Calculated properties

DFT (r2SCAN) gives Be$_4$Na$_2$O$_5$ in Cm a mass density of 2.49 g/cm³, a decomposition energy ΔE$_d$ (compound minus competing phases) of 68 meV atom⁻¹ and a cohesive energy per atom of 5.37 eV per atom.